Formula; Case; Theory; Remark; Ligand uptake energy (negative = exothermic) [eV]
MnCl2(10-14); reaction Mn(HCOO)* + Cl* + HCOOH(g) → Mn(HCOO)2* + HCl(g) at a top Mn atom (originally bonded to 5 Cl), 1.58 nm² cell; r2SCAN+rVV10; not checked against measurements; 0.11